Calculations on Ga<sub>2</sub>NP [No. 156] with GGA-PBEsol yield a DOS within ~0.2 eV of E<sub>F</sub> of 0.085 states/eV per atom.
Calculations on the c-sodium tetrathiophosphate (001) surface (6.9 Å film) with PBE+D3(BJ) yield a conduction band minimum below the vacuum level of 3.3 eV.
With LDA (VWN), we obtain for the ReRu (11-20) surface [No. 166] (9.5 Å film) a DOS within ~0.2 eV of E<sub>F</sub> of 1.020 states/eV per atom.
In experiments on Hf (P63/mmc), the work function is 3.9 eV (commercially pure, 0.2-3% Zr). Calculations on the hcp hafnium metal (11-20) surface [No. 194] (9.6 Å film) with optB88-vdW yield a workfunction of 2.8 eV.
With GGA-PBE, we obtain for the Pb<sub>2</sub>SSe (11-20) surface [No. 166] (4.3 Å film) an ionization potential of 4.8 eV.
With GGA-PBEsol, we obtain for V<sub>Hf</sub><sup>0</sup> in CHfN<sub>2</sub>Ti<sub>2</sub> [No. 44] (30-atom cell) a mean radial shift ⟨Δr⟩ of the defect's first neighbours (negative if inward) of 0.048 angstrom and a largest host-atom relaxation distance of 0.135 angstrom.
With r²SCAN, we obtain for the orthorhombic nickel monogermanide (010) surface [No. 62] (8.7 Å film) a computed bandgap of 0.0 eV.
Calculations on the (0001) surface of β-Sn3N4 [P63/m] (6.9 Å film) with GGA-PBEsol yield a conduction band minimum below the vacuum level of 5.1 eV.
With GGA-PBEsol, we obtain for Sc<sub>La</sub> in Ba<sub>2</sub>LaNbO<sub>6</sub> [No. 12] (1 in 4) a ΔE<sub>sub</sub> of -0.7 eV.
Calculations on MnP<sub>2</sub>Ti [No. 164] with GGA-PBE yield an a-axis length of 3.402 angstrom and a lattice constant c of 5.753 angstrom.
With GGA-PBE, we obtain for the Hg<sub>5</sub>S<sub>2</sub>Se<sub>2</sub>Te (100) surface [No. 44] (8.7 Å film) (remark: doubtful: it includes the strain energy of another functional's geometry) a surface energy σ of 0.1 J/m².
With r2SCAN+D3(BJ), we obtain for a 2D sheet of S<sub>3</sub>SeSn<sub>2</sub> [No. 8] (3 layers) an average nearest-neighbor distance ⟨d<sub>NN</sub>⟩ of 2.592 angstrom, a geometric thickness (center to center of the outermost atoms) of 15.19 angstrom and an average interlayer spacing of 6.056 angstrom.
With r2SCAN+rVV10, we obtain for Cr<sub>Sn</sub> in Se<sub>4</sub>SnTi [No. 156] (1 in 4) (remark: doubtful: the moment doesn't fit the electron count, so bands are partly filled on this k-mesh) a computed ε(lowest unoccupied) − ε(highest occupied) of 0.000 eV.
With rev-vdW-DF2, we obtain for a neutral Mo-on-Se antisite (site 3 of 3) in NbMoSSe3 [P3m1] (24-atom cell) a DOS within ~0.4 eV of E<sub>F</sub> of 0.296 states/eV per atom.
Calculations on a neutral Ga interstitial in Ga2AlP3 [P3m1] (36-atom cell, from the pure elements) with GGA-PBE (remark: doubtful: it includes the strain energy of another functional's geometry) yield an E<sub>form</sub> of 3.0 eV.
With LDA, we obtain for a neutral N vacancy (site 2 of 5) in Sc5Al3N8 [P-6m2] (48-atom cell) (remark: doubtful) a cell spin magnetic moment of 0.249 Bohr magnetons and a max. atomic spin moment m<sub>s</sub> of 0.014 Bohr magnetons.